Compound & Case & Method & Remark & Result \\
\hline
hydroxylated (-111) surface of monoclinic HfO2 with 2.3 terminal and 2.3 bridging OH groups per nm² & surface Hf atom (bonded to 6 O, and to N of the adsorbate; 1.8 Å below the adsorbate-free surface's top heavy atom; one of 2 alike) beside reacted Sn(NMe2)4 (turned into C8H25N4Sn (with H from the slab, on Hf and O)), adsorbate coverage of 0.76 per nm² & r2SCAN ΔSCF on r2SCAN+rVV10 geometries & its lab check passed, but had no case like this; other products may be lower; less sure for a transition metal in a compound & core-level Hf 4f7/2 binding-energy shift (relative to the substrate's own line) 0.15 eV; initial-state part of the Hf 4f7/2 shift (relative to the substrate's own line) 0.17 eV; final-state (screening) part of the Hf 4f7/2 shift (relative to the substrate's own line) -0.02 eV \\
amorphous SiO2 with 4.1 Si-CH3 per nm² & Hf atom (in Cl3Hf; bonded to 3 Cl, and to O of the surface) of reacted HfCl4 (split into Cl3Hf (on O) and Cl (on Si)), coverage 0.69 per nm² & HSE06 ΔSCF on r2SCAN+rVV10 geometries & not checked against measurements; one small patch, and a learned potential made the glass; other products may be lower; less sure for a transition metal in a compound & core-level Hf 4f7/2 binding-energy shift (relative to Hf bonded to 4 Cl in gaseous HfCl4) -1.50 eV \\